Calculated properties

[DFT-PBEsol] BaSr2Sn3O9 [P4/mmm], -1.6% biaxial strain in the (001) plane: mean electron effective mass = 0.20 electron masses
[DFT-PBEsol] ordered TiGe0.5Si0.5 [#123], under an applied pressure of 8 GPa: density of states within about 0.2 eV of the Fermi level = 0.580 states/eV per atom